Simulation summary

[HSE06 (partly with r2SCAN force constants) + T-matrix and Boltzmann transport] zinc indium gallium oxide ZnInGaO4 (space group R3m, No. 160), Er-on-In substitution, ordered cell, neutral defect density 1e20 cm⁻³ (remark: the same calculation in r2SCAN missed its lab check; the real, disordered material conducts heat much less well): average phonon-defect relaxation rate 1/τ at 0.5 THz, force-constant change only = 0.0013 ns⁻¹, average phonon-defect relaxation rate 1/τ at 1 THz, force-constant change only = 0.019 ns⁻¹, average phonon-defect relaxation rate 1/τ at 1.5 THz, force-constant change only = 0.092 ns⁻¹, average phonon-defect relaxation rate 1/τ at 2 THz, force-constant change only = 5.4 ns⁻¹, average phonon-defect relaxation rate 1/τ at 3 THz, force-constant change only = 15 ns⁻¹, average phonon-defect relaxation rate 1/τ at 4 THz, force-constant change only = 11 ns⁻¹
[r2SCAN+rVV10] chlorinated α-Al2O3(0001) surface with 5.1 terminal Cl/nm² and 5.1 bridging OH/nm², etch step *AlCl + *O + HF(g) + HF(g) → *AlCl-F + *O-H + HF(g) (HF splitting its H-F bond over AlCl and O, with a second HF as the proton's relay), 1.37 nm² cell (remark: not checked against measurements; a higher saddle may lie on the way; the saddle covers only a later part of the step): Ea from the start of the path = 0.16 eV, transition state energy ETS referenced to the free reactants = -0.86 eV, effective activation energy Ea,eff (largest rise from any state to any subsequent state, desorption included) = 0.57 eV
[rev-vdW-DF2//r2SCAN+rVV10] amorphous Si3N4 film surface with NH2 and NH site densities of 4.3 and 4.3 nm⁻², respectively, reaction [C5H7O2]* + MoO2Cl2 → Cl* + [C5H7O2]MoO2Cl at a full inhibitor layer of acetylacetone (enol) (bound by Hacac + NH2* → C5H7O2* + NH3; 3.4 per nm²), less one molecule per cell,, 1.16 nm² cell (remark: not checked against measurements; its edge-sharing tetrahedra may be unusually reactive; one patch of a glass that a learned potential made; the slab has a lower form): ΔETS (vs. separated reactants) = 1.72 eV, activation energy from the adsorbed state = 2.55 eV, adsorbed-product state energy with respect to the isolated reactants = 0.02 eV, reaction energy between isolated reactants and isolated products = 0.01 eV
[scalar-relativistic PBE0] free pair of neutral arsenic and niobium atoms, lowest electronic state found, head-on collision, by centre-of-mass energy (remark: not checked against measurements): distance of closest approach at 1000 eV = 0.619 Å, distance of closest approach at 3000 eV = 0.443 Å
[r2SCAN+rVV10//rev-vdW-DF2] reaction Ti(C6H6)* → Ti* + C6H6* on Si-terminated C49-TiSi2(021) (axes a < c < b) (remark: this method puts whole depositions too far uphill): reaction energy with each species adsorbed separately = 1.82 eV
[RPBE at r2SCAN's lattice] diamond cubic Si, N(i)–S(Si) pair, charge +1, Cs symmetry: ⟨d(N–Si)⟩ (defect N, 3 neighbors, 64-site cell, 1 k-point) = 1.745 Å, ⟨d(S–Si)⟩ (defect S, 3 neighbors, 64-site cell, 1 k-point) = 2.333 Å
[r2SCAN+rVV10] wurtzite ZnO(0001) film sandwiched between Si-terminated NiSi2(111) electrodes under short-circuit conditions, 8 cation planes thick, fluorite-type NiSi2 strained to fit the film, abrupt single-domain model (remark: not checked against measurements; carriers spilled into the film in r2SCAN+rVV10, so barriers and fields reflect a pinned band edge, not the interface): internal electric field along the film normal (positive along the polarization) = 4.0 MV/cm
[r2SCAN with HSE06 band edges] B-Nb2O5 (space group C2/c), Ru(i) defect (remark: a lower state may be missing; less sure for a partly filled d or f shell; an unsure finite-size correction; the carriers may be the host's own; a charge may not be stable; the host's gap is unsure): transition level ε(6+/5+) measured from the VBM = 0.55 eV, transition level ε(6+/5+) measured down from the CBM = 3.52 eV
[ωB97X-D3(BJ)] gas-phase proton-transfer reaction SiCl(CH3)3 + HCOOH → Si(CH3)3(OCHO) + HCl: length of the newly formed Si–O bond in the first product = 1.72 Å, MBO of the newly formed Si–O bond in product 1 = 0.98, Hirshfeld partial charge on the Si atom of the first product = 0.45 e, H-Cl bond length in the second product (bond formed by the reaction) = 1.28 Å, Mayer bond order (MBO) of the newly formed H–Cl bond in the second product = 0.99
[HSE06] monoclinic HfO2 (space group P21/c), vacancy of O, charge -2, spin 1, on the O site with 4 Hf at a mean 2.20 Å, about C1 symmetry, nucleus: O with 4 Hf at 2.12 to 2.25 Å, 2.25 Å from the atom with the most spin (remark: the ground state is unsure): smallest-magnitude principal value of the ¹⁷O hyperfine tensor = -1.40 MHz, ¹⁷O HFC principal value Aii (second largest in magnitude) = -5.36 MHz, largest-magnitude principal value of the ¹⁷O hyperfine tensor = -10.8 MHz, core-polarization contribution to the ¹⁷O isotropic hyperfine coupling constant = 2.73 MHz
[transition-state theory on r2SCAN+rVV10] B- and P-doped silica glass with B:P:Si = 3:2:14 (simulated as Si28B6P4O75), reaction P=O + NH3 → P(NH2)-OH of one molecule with one P=O bond, at one 1.45 Å bond picked as typical, with the attacked P bonded to O at 1.45, O at 1.56, O at 1.56 and O at 1.58 Å, and the double bond's O to 1 P (remark: not checked against measurements; the glass is a bond-switching model; other bonds change too; may be several orders of magnitude too high; includes the molecule's move from another atom, where it may react more easily; no tunnelling or back reaction): log10 of the first-order rate constant in s⁻¹ at 25 °C for a molecule adjacent to the bond = -8.4
[rev-vdW-DF2//r2SCAN+rVV10] COS adsorbed on α-quartz SiO2(0001) with 9.7 × 10¹⁴ geminal silanols per cm², coverage 0.70 per nm², intact (remark: the same calculation in r2SCAN+rVV10 missed its lab check): E_ads (negative for stable adsorption) = -0.19 eV